Simulation summary

compound & symmetry & case & method & remark & result & observed \\
\hline
WRu$_2$Zn & Fm-3m & at 2.5 gigapascals & LAK & - & density of states within about 0.2 eV of the Fermi energy 0.100 states/eV per atom & - \\
8H-SiC & P6$_3$mc & [1-100] axis strained uniaxially by +1.5% & Tersoff (force field) & - & strain-induced change in total energy 3.225 meV/atom; uniaxial stress (+ tensile, − compressive) 6.645 GPa & - \\
LaOsSi$_3$ & I4mm & - & optB86b-vdW & - & heat of formation -0.65 eV per atom & - \\
In$_4$GaAl$_3$P$_8$ & I-4m2 & - & PBEsol & - & hole effective mass m$_h$* harmonically averaged over directions 0.225 m₀; Hill shear modulus 38.55 GPa; Young's modulus (Voigt–Reuss–Hill average) 98.95 GPa; stiffness matrix element C11 136.0 GPa; stiffness matrix element C12 34.53 GPa & - \\
Cd$_2$Hg$_2$S$_3$Se & Pmm2 & - & r2SCAN & - & D$_{calc}$ 6.266 g/cm³; mean nearest-neighbor separation 2.567 Å; a 4.227 Å; unit cell dimension b 4.228 Å; unit cell dimension c 11.88 Å; Hg-site bond length averaged over the 4 nearest neighbours 2.595 Å & - \\
Ba2AgAs & R3m & - & PET-OMat-S (machine-learned potential) & - & lowest q = 0 optical phonon frequency ν$_{opt}$ (minus sign if imaginary) 47.63 cm-1 & - \\
Mg$_2$Zn$_3$O$_5$ & I-4m2 & (001) in-plane biaxial strain of -3% & LDA & - & calculated band gap 1.51 eV & Zn0.6Mg0.4O (alloy, wurtzite, P63mc): optical gap = 4.35 eV (film, 298 K, approximate, excitonic absorption edge, barrier layers, optical transmittance) \\
BaFBr & Pnma & - & r²SCAN+D3(BJ) & without LO-TO splitting & top zone-centre optical mode 273 cm-1 & - \\
Ca$_2$SnSe$_4$ & Pbam & - & PBEsol & - & Hill shear modulus 25.09 GPa; Young's modulus (Voigt–Reuss–Hill average) 64.43 GPa; Γ-point frequency of the computational cell's topmost phonon branch 231.7 cm-1; polycrystalline Poisson's ratio ν (Hill average) 0.284; polycrystalline P-wave velocity 4.165 km/s; transverse sound velocity v$_t$ of the polycrystalline aggregate 2.287 km/s & - \\
MgHfIrIn & F-43m & - & rSCAN & - & calculated band gap 0.92 eV & - \\
GeC$_2$N$_2$S$_2$ & P-1 & - & rVV10 & - & lowest q = 0 optical phonon frequency ν$_{opt}$ (minus sign if imaginary) 45.88 cm-1 & - \\
ZrNbSn & I4/mmm & +2% biaxial strain in the (110) plane & MS0 & - & V/N 21.6 Å³/atom & - \\
Cs$_3$WO$_3$F$_3$ & R3 & - & PET-OMat-S+D3(BJ) (machine-learned potential) & - & V/N 22.1 Å³/atom & - \\
PdCuAsO & P4/nmm & - & PBEsol & - & V/N 16.2 Å³/atom & - \\
CdI2-type VI2 & P-3m1 & -1.5% uniaxial strain along [1-100] & rVV10 & - & lowest q = 0 optical phonon frequency ν$_{opt}$ (minus sign if imaginary) 87.69 cm-1 & - \\
AlGa$_3$O$_4$F$_4$ & P-6m2 & - & PBEsol & - & V/N 11.4 Å³/atom & - \\